First-principles data

[transition-state theory on rev-vdW-DF2 on r2SCAN+rVV10 geometries] amorphous SiO2 of ordinary density, built by bond switching, one H2O molecule (remark: not checked against measurements; the glass is a bond-switching model; may hold only below about 10^4 Pa; uncertain by an order of magnitude or more; a real film may be far more permeable; in some cells a lower path may be missing): log10 of the permeability in mol/(m s Pa) (dilute gas, 25 °C, median over 5 cells) = -20.6